Computed values

Task: estimate the r²SCAN+rVV10 result for Ge4Te3S (space group C2/m, #12).
Answer: ΔHf -0.10 eV per atom

Task: estimate the r²SCAN+U result for VMoO5F (space group P31m, #157).
Answer: ΔHf -2.15 eV per atom

Task: estimate the r²SCAN result for TaW (space group Imma, #74).
Answer: ΔHf -0.11 eV per atom

Q: What does HSE06 give for TiSi39C40 (space group Pm, #6)?
A: The ΔHf is -0.26 eV per atom.